Computed values

PBEsol+DMFT predicts that Ni5Pt3 (Cmmm, orthorhombic) has a highest long-lived on-site d-electron moment in the paramagnetic (PM) phase of 0.350 Bohr magnetons and an instantaneous d-shell moment (maximum over sites) of 1.067 Bohr magnetons.
PBEsol gives a neutral Au vacancy in LiAuP2 (Cc) (32-atom cell) an average outward displacement of the defect's nearest neighbors of -0.186 Å and a largest displacement of a host atom of 0.296 Å.
r2SCAN predicts that Ir_{Cu}⁰ (next to 11 Cu and 1 Ir) in Cu8Ir (I4/mmm, tetragonal) (simulation box of 27 atoms) has an average outward displacement of the defect's nearest neighbors of 0.025 Å and a largest displacement of a host atom of 0.041 Å.
HSE06 gives the (100) surface of FeCoGa (I4mm) (7.1 Å film) a net spin moment of 1.62 μ_B/atom.
PBEsol predicts that Al5PSb4 (I-4, tetragonal) has a V/N of 27.1 Å³/atom.
HISS predicts that the (100) surface of MgAc2O4 (I4/mmm) (9.8 Å film) has an ionization energy of 4.95 eV.
PBEsol predicts that GeZr2 (I4/mcm, tetragonal) has an elastic constant C33 of 246.6 GPa, an elastic constant C44 of 110.6 GPa, an isotropic Poisson ratio (VRH) of 0.220, a vL (polycrystal) of 5.866 km/s, a polycrystalline shear wave velocity of 3.516 km/s and a θD from elastic constants of 431.0 K.
LDA predicts that Au_{Pt} in Ba2PtZn2 (C2/m, monoclinic) (1 of 6 replaced) (remark: doubtful: it includes the strain energy of another functional's geometry) has an energy of substitution of 0.44 eV.